Computed values

We ran DFT-HSE06 on a neutral Si vacancy in Sc4SiSe3 in I4/mmm (32-atom cell) and found that its near-Fermi-level density of states (DOS, window half-width ≈ 0.4 eV) is 0.392 states/eV per atom. We ran HISS on AlGaPt2Sr in I-4m2 and found that its near-Fermi-level density of states (DOS, window half-width ≈ 0.4 eV) is 0.362 states/eV per atom. We ran HISS on Al2MgBaSi in Imm2 and found that its near-Fermi-level density of states (DOS, window half-width ≈ 0.4 eV) is 0.226 states/eV per atom. We ran DFT-PBEsol on TiMoN in P4/nmm and found that its near-Fermi-level density of states (DOS, window half-width ≈ 0.4 eV) is 0.562 states/eV per atom, its Voigt–Reuss–Hill shear modulus is 126.0 GPa, its aggregate Young's modulus Y (VRH) is 326.4 GPa, its elastic modulus C11 is 445.5 GPa, its elastic modulus C12 is 120.8 GPa and its elastic modulus C13 is 201.0 GPa. We ran HSEsol on a Ta-for-Sc substitution (TaSc) (next to 2 In, 2 Mg and 8 Sc) in InSc6Mg in P4/mmm (1 in every 24 substituted) and found that its near-Fermi-level density of states (DOS, window half-width ≈ 0.4 eV) is 0.973 states/eV per atom. We ran optB88-vdW on a W-for-Ta substitution (WTa) in Ta2ScK3O9 in P-3m1 (1 in every 6 substituted) and found that its near-Fermi-level density of states (DOS, window half-width ≈ 0.4 eV) is 0.484 states/eV per atom. When a neutral Ga-site vacancy (VGa) (next to 1 N) in AlGa2N2P in P3m1 (calculated in a cell of 24 atoms) is calculated with DFT-PBEsol, the near-Fermi-level density of states (DOS, window half-width ≈ 0.4 eV) is 0.138 states/eV per atom. We ran DFT-r2SCAN on a neutral Hf-site vacancy (VHf) in ZnPd5Hf in P4/mmm (calculated in a cell of 28 atoms) and found that its near-Fermi-level density of states (DOS, window half-width ≈ 0.4 eV) is 0.649 states/eV per atom. We ran BEEF-vdW on a neutral Sn-on-Fe antisite in MnFe2Sn in R-3m (32-atom cell) (remark: doubtful) and found that its near-Fermi-level density of states (DOS, window half-width ≈ 0.4 eV) is 0.818 states/eV per atom, its near-EF spin polarization is -0.80 %, its total spin moment ms of the cell is 1.954 μ_B and its maximum spin magnetic moment on a single atom is 2.831 μ_B. We ran r²SCAN+SOC on Al3VZr2 in R-3m and found that its near-Fermi-level density of states (DOS, window half-width ≈ 0.4 eV) is 0.828 states/eV per atom. We ran DFT-r2SCAN on Rh4Os in C2/m and found that its near-Fermi-level density of states (DOS, window half-width ≈ 0.4 eV) is 1.141 states/eV per atom, its Voigt–Reuss–Hill shear modulus is 180.6 GPa, its aggregate Young's modulus Y (VRH) is 452.9 GPa, its Poisson's ratio (Hill) is 0.254, its polycrystalline longitudinal elastic wave velocity vl is 6.146 km/s and its polycrystalline shear wave velocity is 3.529 km/s. We ran DFT-PBEsol on a Pt-for-Ni substitution (PtNi) (4-fold site) in Ni5AuTe8 in I-4m2 (1 in every 10 substituted) and found that its near-Fermi-level density of states (DOS, window half-width ≈ 0.4 eV) is 0.580 states/eV per atom. We ran DFT-PBEsol on a Ca-for-Y substitution (CaY) (14-fold site) in InPd4Y5 in P4/mmm (1 in every 20 substituted) and found that its near-Fermi-level density of states (DOS, window half-width ≈ 0.4 eV) is 0.649 states/eV per atom. We ran AM05 on a Pt-for-Ge substitution (PtGe) in A15 Nb3Ge (1 in every 8 substituted) and found that its near-Fermi-level density of states (DOS, window half-width ≈ 0.4 eV) is 1.024 states/eV per atom. We ran mBEEF on a neutral Y-site vacancy (VY) in ZrYN2 in P4/mmm (calculated in a cell of 32 atoms) and found that its near-Fermi-level density of states (DOS, window half-width ≈ 0.4 eV) is 0.173 states/eV per atom. When a Cu-for-Al substitution (CuAl) in Al2Co3Mo3 in R32 (1 in every 8 substituted) is calculated with N12, the near-Fermi-level density of states (DOS, window half-width ≈ 0.4 eV) is 0.937 states/eV per atom. When Zn substituting for Co in Sc4IrCo2 in R-3m (1 in 8) is calculated with DFT-PBEsol, the near-Fermi-level density of states (DOS, window half-width ≈ 0.4 eV) is 0.585 states/eV per atom. We ran DFT (LDA) on NbTi2Si2 in P4/mbm and found that its near-Fermi-level density of states (DOS, window half-width ≈ 0.4 eV) is 0.525 states/eV per atom. When a neutral Cu antisite on the Ag site (CuAg) in CuAg6 in R-3 (calculated in a cell of 28 atoms) is calculated with DFT-r2SCAN, the near-Fermi-level density of states (DOS, window half-width ≈ 0.4 eV) is 0.264 states/eV per atom. We ran N12 on a Ta-for-Nb substitution (TaNb) in cubic perovskite NbBaO3 (1 in every 7 substituted) and found that its near-Fermi-level density of states (DOS, window half-width ≈ 0.4 eV) is 0.253 states/eV per atom. We ran optB88-vdW on Ta5HfC5 in C2/m and found that its near-Fermi-level density of states (DOS, window half-width ≈ 0.4 eV) is 0.332 states/eV per atom. We ran DFT (LDA) on a neutral Ag antisite on the Al site (AgAl) (site 3 of 4) in Al7Ag in P4/mmm (calculated in a cell of 32 atoms) and found that its near-Fermi-level density of states (DOS, window half-width ≈ 0.4 eV) is 0.366 states/eV per atom. When an Ag-for-Au substitution (AgAu) in In3Au2Pd3 in P6_3/mcm (1 in every 8 substituted) is calculated with DFT-PBEsol, the near-Fermi-level density of states (DOS, window half-width ≈ 0.4 eV) is 0.436 states/eV per atom. When Ni2PtRh5 in Cm is calculated with DFT-r2SCAN, the near-Fermi-level density of states (DOS, window half-width ≈ 0.4 eV) is 1.163 states/eV per atom, the near-EF spin polarization is -17.90 % and the maximum spin magnetic moment on a single atom is 1.066 μ_B.